Simulation summary

Calculations on VCr<sub>5</sub>Ge<sub>2</sub> (No. 115) with r2SCAN yield a bare conduction-electron plasma energy E<sub>p</sub> of 4.26 eV, a smallest principal value of unscreened ħω_p of 3.70 eV, a lowest plasmon energy of 22.18 eV, a plasmonic FOM (−Re ε/Im ε) at 633 nm of 0.03, an opaque-surface solar absorptance α<sub>sol</sub> of 36 % and a visible light transmittance of a 10 nm film of 11 %.
With r2SCAN, we obtain for YScInAl (No. 216) a bare conduction-electron plasma energy E<sub>p</sub> of 3.45 eV, a lowest plasmon energy of 13.27 eV, a plasmonic FOM (−Re ε/Im ε) at 633 nm of 0.04, an opaque-surface solar absorptance α<sub>sol</sub> of 42 %, a visible light transmittance of a 10 nm film of 19 % and an average interband contribution to Im(ε) in the 800–2500 nm range of 28.